DFT results

Crystal & Space group & System & Theory & Remark & Result & lab value \\
\hline
rhombohedral BiSbTe3 & R3m & ultrathin sheet, 2-layer & PET-MAD-S 1.6+D3(BJ) (machine-learned potential) & - & cleavage energy 0.35 J/m2 & - \\
tetragonal ordered W0.5Mo0.5O3 & P4mm & N atom occupying an O lattice site (N_O) (next to 1 W), 16.7% N doping & LAK & - & net spin moment of the cell 1 μB; largest spin moment on one atom 0.498 μB & - \\
tetragonal MgGaAlSe4 & I-4 & neutral antisite Ga on the Al sublattice (Ga_Al), 35-site supercell, all Δμ = 0 relative to the elemental phases & DFT-PBEsol & - & defect formation energy 0.65 eV & - \\
monoclinic Ni3Sn4 & C2/m & - & DFT (LDA) & - & energy of formation -0.31 eV/atom & formation enthalpy -168 kJ/mol (298 K) \\
cubic BaF2 & Fm-3m & (111) surface, 7.2 Å film & DFT-PBE & - & electron affinity 1.21 eV & - \\
MnO & - & (001) film, about 11 Å thick & DFT (LDA) & not the ground state & density of states within about 0.2 eV of the Fermi level 0.469 states/eV per atom; spin polarisation near the Fermi level 32.28 %; largest spin moment on one atom 4.014 μB & - \\
AgAuCu3Al5 & Cm & - & SevenNet-0 (machine-learned potential) & - & bulk modulus 110 GPa & - \\
Cu2AlGaO4 & P-3m1 & neutral Cu vacancy, 32-atom cell & DFT-PBE & doubtful & net spin moment of the cell 0.486 μB; largest spin moment on one atom 0.110 μB & - \\
trigonal ordered Mg0.25Cd0.5Zn0.25S & P3m1 & - & DFT-PBEsol & - & lattice constant a 4.002 Å; lattice constant c 13.15 Å & - \\
CuPt-ordered InAlP2 & R3m & (11-20) surface, 6.1 Å film & PBEsol+D3(BJ) & - & electron affinity 4.84 eV & - \\
trigonal ordered K5AuAs0.5P1.5 & P3m1 & - & HSE06+D3(BJ) & - & computed band gap 1.19 eV & - \\
Hf2ZrSn3Se12 & - & sheet & DFT-PBE & - & mean distance to the nearest neighbour 2.707 Å; height between the outermost atoms 3.197 Å; lattice constant a 7.738 Å; lattice constant b 10.16 Å; mean distance from Hf to its 6 nearest neighbours 2.701 Å; mean distance from Zr to its 6 nearest neighbours 2.720 Å & - \\